DFT results

At the r2SCAN level, AlCoCuNi [Pmmm] shows a bulk modulus of 169 GPa.
According to LDA, Cl4PbSr [R-3m] ((1+1) SL) has a bulk modulus of 49 GPa.
At the PBEsol level, V4WRu [P4/mmm] shows a bulk modulus of 248 GPa.
According to PET-OMat-S (machine-learned potential), Ag2CaSn [P4/mmm] has a bulk modulus of 52 GPa.
According to optB88-vdW, Al3Br2Hg3IS3 [P31m] has a bulk modulus of 21 GPa.
According to EAM (force field), MoNiTi [Fmmm] has a bulk modulus of 174 GPa.
At the PET-OMat-S (machine-learned potential) level, AlIn4PSb4 [R3m] shows a bulk modulus of 42 GPa.
According to PET-OMat-S+D3(BJ) (machine-learned potential), KN3 [R-3m] has a bulk modulus of 19 GPa. Experimentally, KN3 (I4/mcm) has a bulk modulus of 18.6 GPa.